Calculated properties

TlNaH<sub>2</sub>O<sub>2</sub> (No. 6) by GGA-PBEsol => avg. NN distance at the Tl site (15 neighbors) 3.077 Å